Computed values

- GaIn2As3 [Imm2]: M06-SX calculated minimum direct band gap 0.674 eV
- Au6LiAgZn4 [I4/mmm]: PET-OMAD-S (machine-learned potential) (remark: doubtful: it relaxed to a cell whose proportions differ from the given one's by over 8%) isotropic aggregate VS 1.284 km/s, θD^el 173.8 K
- ordered Cd0.5Hg0.5S0.25Se0.25Te0.5 [Cmm2]: PBE0 (remark: doubtful: it includes the strain energy of another functional's geometry) formation energy referenced to the P-42m phases of Cd4SSeTe2 and Hg4SSeTe2 4.626 meV/atom
- InRh3 [Pm-3m], same cell size and shape as Pt3In: hybrid DFT (HSE06) lowest ω_opt(Γ) (< 0 if imaginary) 109.2 cm⁻¹
- ordered Hg0.4Zn0.6S [R3m], uniaxial [11-20] strain of -1%: SevenNet-l3i5 (machine-learned potential) V/N 22.7 Å³ per atom
- V2W [I4/mmm]: rev-vdW-DF2 average DOS within approximately ±0.2 eV of the Fermi level 1.175 states/eV per atom, ⟨vF⟩ 4.262 10⁵ m/s
- Al5InAs3Sb3 [P3m1], under biaxial strain of -0.5% in the (11-20) plane: DFT-PBEsol V/N 26.6 Å³ per atom
- Ga2O (gallium suboxide) [P63mc]: r²SCAN+rVV10 formation energy -0.83 eV/atom; vs observed: Ga2O (phase not stated): formation enthalpy -85 kcal/mol (298 K)
- ordered Lu3Al0.5Ga0.5N [Fm-3m], same cell size and shape as Sc6AlGaN2: DFT (r2SCAN) ⟨dNN⟩ 2.375 angstrom, mean distance between the lutetium site and the 2 closest atoms 2.193 angstrom
- TaKN2 [I-42d]: DFT-PBEsol bulk modulus B0 57 GPa
- Pb2S3 [R-3m], same cell size and shape as Sn2S3: r²SCAN+rVV10 (remark: without LO-TO splitting) maximum zone-center phonon frequency (no LO-TO splitting) 263 cm⁻¹
- Pd5Mn [Cmmm]: hybrid DFT (HSE06) average DOS within approximately ±0.2 eV of the Fermi level 0.399 states/eV per atom, spin polarization ratio near the Fermi energy -47.11 %, maximum spin magnetic moment on a single atom 4.451 μ_B